ordered CaCu2Si0.5Ge0.5 (space group P-3m1, trigonal), palladium atom occupying a copper lattice site (next to 3 Cu and 3 Si), substituted fraction x = 1/16 by r2SCAN+SOC (remark: doubtful: it includes the strain energy of another functional's geometry) => ΔE_sub -0.9 eV
BaPt4Si4 (space group I4/m, tetragonal), lanthanum atom occupying a barium lattice site, substituted fraction x = 1/4 by HSE06 => ΔE_sub 0.0 eV